{"compound": "V12O29", "space_group": "P-1, triclinic", "method": "r2SCAN+U", "C44 [GPa]": 24.5, "C55 [GPa]": 36.9, "C66 [GPa]": 48.8, "C14 [GPa]": 7.1, "C15 [GPa]": 0.3, "C16 [GPa]": 0.1}
{"compound": "Ba2Pt3AuSi4", "space_group": "P-4m2, tetragonal", "method": "DFT (r2SCAN)", "orbital-resolved DOS at E_F for Ba 5d (eV⁻¹ per Ba atom)": 0.52, "orbital-resolved DOS at E_F for Pt 5d (eV⁻¹ per Pt atom)": 0.27, "orbital-resolved DOS at E_F for Au 5d (eV⁻¹ per Au atom)": 0.16, "orbital-resolved DOS at E_F for Si 3p (eV⁻¹ per Si atom)": 0.55}
{"compound": "Cs5PtBi2", "space_group": "R-3m, rhombohedral", "method": "r2SCAN+rVV10", "5p orbital population per Cs atom (occupied states)": 6.0, "mean energy of the filled cesium 5p states measured from the Fermi level [eV]": -10.21, "5d orbital population per Pt atom (occupied states)": 9.3, "mean energy of the filled platinum 5d states measured from the Fermi level [eV]": -1.94, "6s orbital population per Bi atom (occupied states)": 1.8, "mean energy of the filled bismuth 6s states measured from the Fermi level [eV]": -9.97}
{"compound": "Rb3Th2NpN6", "space_group": "C2/m, monoclinic", "method": "r2SCAN shifted to the HSE06 gap", "refractive index at 589 nm normal to the ab plane": 2.28, "n_a(589 nm)": 2.76, "RI at 589 nm (along b)": 2.76}